| Compound | Symmetry | Theory | Result |
|---|---|---|---|
| orthorhombic UCs2Se3 | No. 63 | r²SCAN+rVV10 | distance between the nearest uranium and selenium atoms 2.64 Å; distance between the nearest cesium and selenium atoms 3.59 Å |
| cubic ScCu3Ba4O9 | No. 223 | HSE06 | calculated electronic band gap 0.0 eV |
| orthorhombic RhY3O | No. 63 | r2SCAN | net magnetization 0.032 T; DOS spin polarization at E_F 12 % |
| monoclinic ZnHfCaSb3 | No. 11 | r²SCAN+rVV10 | calcium 3d density of states at the Fermi energy per eV per calcium atom 0.13; hafnium 5d density of states at the Fermi energy per eV per hafnium atom 0.29; zinc 3d density of states at the Fermi energy per eV per zinc atom 0.006; antimony 5s density of states at the Fermi energy per eV per antimony atom 0.014; antimony 5p density of states at the Fermi energy per eV per antimony atom 0.31 |
| trigonal CaAs2O6 | No. 162 | r2SCAN | Pugh ratio (K/G) 1.83; longitudinal wave velocity 7.08 km/s; transverse wave speed c_T 3.98 km/s; average acoustic velocity 4.43 km/s; T_D 584 K; minimum phonon thermal conductivity 1.6 W m-1 K-1 |
| YMn2Se4 | Cmcm | r2SCAN | electronic DOS at the Fermi energy 0.29 per eV per atom |
| C18H12N2O2Pt | P21/c | r²SCAN+rVV10 | ⟨V_Bader⟩(N) 11.2 Å^3; ⟨V_Bader⟩(H) 6.6 Å^3; ⟨V_Bader⟩(Pt) 19.8 Å^3; ⟨V_Bader⟩(C) 10.2 Å^3; ⟨V_Bader⟩(O) 14.5 Å^3 |
| triclinic Fe3Cr2SbP6O24 | No. 1 | r²SCAN+U | stiffness coefficient c45 4.1 GPa; stiffness coefficient c46 -2.0 GPa; stiffness coefficient c56 -4.7 GPa |
| YRhPdSn | F-43m | r2SCAN | calculated band-gap energy (incl. SOC) 0.00 eV |
| ErPtSb | F-43m | r2SCAN | stiffness coefficient c11 183 GPa; stiffness coefficient c12 77.8 GPa; stiffness coefficient c44 58.3 GPa |
| monoclinic ordered K1.5Li0.5ThO3 | No. 12 | r2SCAN | calculated minimum direct band gap 4.49 eV; calculated band-gap energy (incl. SOC) 4.25 eV |
| hexagonal Ga3PdCa3Ge2 | No. 189 | r2SCAN | calculated electronic band gap 0.0 eV |